First-principles data

At the r²SCAN level, orthorhombic PtSiS [Pca2$_1$] shows a hole effective mass along [010] of 0.38 m0, a hole effective mass along a of 0.42 m0 and a hole mass parallel to the c-axis of 0.72 m0.
According to HSE, monoclinic KEuCr$_2$O$_8$ [C2/m] has a calculated smallest valence-to-conduction band separation at the same k-point of 3.34 eV.
At the r2SCAN+U level, rhombohedral RbIn$_2$NpI$_6$ [R3] shows a Bader partial charge averaged over Rb sites of 0.85 e, a Bader partial charge averaged over In sites of 0.66 e, a Bader partial charge averaged over Np sites of 1.85 e and a Bader partial charge averaged over I sites of -0.67 e.
According to r²SCAN, cubic ordered Rb$_{0.875}$Na$_{0.125}$Si [Pa$\bar{3}$] has a density of states effective mass for electrons of 5.7 m0, an effective density of states for electrons at room temperature of 3.4e+20 cm⁻³, an energy separation between the two lowest conduction bands of 0.00 eV, a m$_h$ of 16 m0, a density-of-states mass m$_d$* for holes of 15 m0 and an effective DOS N$_v$ (T = 300 K) of 1.4e+21 cm⁻³.
At the r²SCAN level, orthorhombic GdYB$_8$ [Cmmm] shows a worst-axis ρ$_{0λ}$ of 47.9 ×10⁻¹⁶ Ω m².
At the r²SCAN level, Ba4AuSn [C2/c] shows a 5p orbital population per Ba atom (occupied states) of 6.0, a band center ε_5p − E$_F$ of occupied Ba states of -14.53 eV, a 5d orbital population per Au atom (occupied states) of 9.8, a band center ε_5d − E$_F$ of occupied Au states of -4.60 eV, a 5s orbital population per Sn atom (occupied states) of 1.8 and a band center ε_5s − E$_F$ of occupied Sn states of -6.64 eV.
According to r2SCAN+rVV10, C16H26N2O7 [P1] has a mean atoms-in-molecules (AIM) basin volume for C of 8.2 Å3, a mean atoms-in-molecules (AIM) basin volume for H of 5.2 Å3, a mean atoms-in-molecules (AIM) basin volume for O of 16.8 Å3 and a mean atoms-in-molecules (AIM) basin volume for N of 12.2 Å3.
According to r2SCAN+rVV10, monoclinic Rb$_2$LaPuTe$_4$ [P2/m] has a calculated band gap of 0.5 eV.
At the r²SCAN level, UPd₂Si₂ [I4/mmm, no. 139] shows a mean atoms-in-molecules (AIM) basin volume for U of 20.6 Å3, a mean atoms-in-molecules (AIM) basin volume for Pd of 17.7 Å3 and a mean atoms-in-molecules (AIM) basin volume for Si of 15.0 Å3.
According to r2SCAN+rVV10, Cs4InCl5 [I4] has a ΔE(VB1–VB2) of 1.62 eV.
At the r²SCAN level, orthorhombic Ba$_3$Pd$_3$Zn$_2$ [Cmcm] shows a zinc electric field gradient (V$_{zz}$) of 3.51 ×10²¹ V/m², an asymmetry parameter of the electric field gradient at Zn of 0.34, a magnitude of the Zn quadrupole coupling constant of 10.3 MHz and a highest NQR transition frequency for Zn of 3.04 MHz.
According to r²SCAN, rhombohedral Cs$_2$Cu$_3$HfF$_{12}$ [R$\bar{3}$m] has a first-order pressure coefficient of the electronic gap of -6.7 meV/GPa, a calculated derivative of the band gap with respect to ln V of 0.26 eV, a calculated hydrostatic deformation potential of the lowest direct gap (dE/d ln V) of 0.26 eV, a normalized volume derivative of the magnetic moment, (V/M)(dM/dV) of -0.03 and a bulk modulus B of 38.7 GPa.
At the r²SCAN level, SrGaP [Pnma] shows a formation energy per atom of -0.9 eV per atom.
At the r2SCAN+rVV10 level, orthorhombic BaAgPuTe$_3$ [Cmcm] shows a saturation magnetization of 0.30 T.
According to r²SCAN, Ba2Ir2In3 [C2/m] has a calculated band gap of 0.0 eV.
According to r2SCAN+rVV10 shifted to the HSE06 gap, monoclinic GeO$_2$N [Pm] has a photon energy at which the direct absorption coefficient reaches 1 μm⁻¹ of 5.82 eV, a calculated optical absorption onset relative to E$_g$ of 0.35 eV, a photon energy at which the direct absorption coefficient reaches 10 μm⁻¹ of 6.17 eV, an α at 589 nm (direct transitions only) of 0.00 per μm and an ideal PCE at 0.5 μm absorber thickness (direct transitions only) of 0.0 %.
At the r2SCAN+rVV10 level, orthorhombic KCd$_2$Cl$_5$ [Cmcm] shows a cell volume per atom of 26 Å3/atom.
At the r²SCAN level, hexagonal Nb$_2$Cu$_3$Zn [P6$_3$/mmc] shows an electronic density of states at the Fermi level N(E$_F$) of 0.73 per eV per atom.
According to r²SCAN, Y₂ScAlS₆ [R3, no. 146] has a ratio of bulk modulus to shear modulus of 2.46, a longitudinal sound velocity of 6.00 km/s, a transverse speed of sound of 3.08 km/s, an average sound velocity of 3.45 km/s, a Debye temperature of 368 K and a κ$_L$,min of 0.87 W/m-K.
At the r²SCAN level, Mg6HfO8 [Fm-3m] shows a mean atoms-in-molecules (AIM) basin volume for Mg of 4.7 Å3, a mean atoms-in-molecules (AIM) basin volume for Hf of 9.1 Å3 and a mean atoms-in-molecules (AIM) basin volume for O of 15.0 Å3.
According to r2SCAN shifted to the HSE06 gap with spin–orbit coupling, monoclinic BiS$_2$ [C2/m] has a refractive index n for 589 nm light polarised normal to (001) of 3.95, an index of refraction for b-polarized light (589 nm) of 4.47 and a refractive index at 589 nm for light polarized along a of 5.17.
According to r2SCAN+U, K2Ni(H2P2O7)2·2H2O [P-1] has a magnetic moment per atom of 0.1 Bohr magnetons per atom.
At the r²SCAN level, tetragonal Ca$_2$ZnGa [P4/mmm] shows a reflectance (λ = 450 nm) of 62 %, a reflectance (λ = 550 nm) of 51 %, a reflectance (λ = 633 nm) of 58 % and a reflectance (λ = 650 nm) of 60 %.
At the r²SCAN level, Cu4Au2Ga [Cmmm] shows a worst-axis ρ$_{0λ}$ of 13.4 ×10⁻¹⁶ Ω m².
At the r2SCAN+rVV10 level, NbOBr3 [P-421m] shows a Bader partial charge averaged over Nb sites of 2.42 e, a Bader partial charge averaged over O sites of -1.08 e and a Bader partial charge averaged over Br sites of -0.45 e.
According to r2SCAN+rVV10 shifted to the HSE06 gap, orthorhombic K$_2$ZrTeS$_2$ [Cmcm] has a refractive index extrapolated to infinite wavelength of 2.31, a high-frequency dielectric constant of 5.36, an index of refraction at 589 nm of 2.58, a birefringence in the long-wavelength limit of 0.227, a birefringence at 589 nm of 0.333 and a photon energy at which the direct absorption coefficient reaches 1 μm⁻¹ of 2.36 eV.
At the r²SCAN level, rhombohedral Pd$_6$Cu$_3$Ag$_2$ [R$\bar{3}$m] shows a real part of the dielectric function at 633 nm of -10 and an imaginary permittivity ε″ at 633 nm of 17.
At the r²SCAN level, Mg2Rh5SnSi2 [P4/mbm] shows a silicon electric field gradient (V$_{zz}$) of -2.94 ×10²¹ V/m² and an asymmetry parameter of the electric field gradient at Si of 0.33.
At the r²SCAN level, trigonal Mg$_2$RhZn$_6$ [P$\bar{3}$m1] shows an electronic density of states at the Fermi level N(E$_F$) of 0.31 per eV per atom.
According to r²SCAN, Zr2Cu [I4/mmm] has a reflectance (λ = 450 nm) of 63 %, a reflectance (λ = 550 nm) of 57 %, a reflectance (λ = 633 nm) of 55 % and a reflectance (λ = 650 nm) of 56 %.
According to r2SCAN+rVV10, the 121Sb nuclear gamma resonance (NGR) spectrum of orthorhombic Na$_3$SrEu$_2$BiSb$_2$ [Amm2] has a Sb Mössbauer isomer shift with respect to InSb of 1.49 mm/s, a Sb quadrupole coupling constant of -0.35 mm/s, an antimony electric field gradient (V$_{zz}$) of 0.80 ×10²¹ V/m² and an asymmetry parameter of the electric field gradient at Sb of 0.03.
According to r²SCAN, the 119Sn Mössbauer spectrum of SnP4O11 [Cmce] has a tin isomer shift referenced to SnO$_2$ or CaSnO$_3$ of 4.18 mm/s, a QS(Sn) of 0.91 mm/s, a tin electric field gradient (V$_{zz}$) of -11.0 ×10²¹ V/m² and an asymmetry parameter of the electric field gradient at Sn of 0.06.